Calculated properties

r2SCAN+rVV10 predicts that LaY6Te8 [Fm-3m] has a R(450 nm) of 23 %, a R(550 nm) of 19 %, a R(633 nm) of 12 % and a R(650 nm) of 11 %.